Simulation summary

Crystal	Space group	System	Theory	Density of states within about 0.2 eV of the Fermi level [states/eV per atom]
Mo6Ag	Fmmm, No. 69	(010) slab, 8.8 Å thin film	DFT (PBEsol)	0.891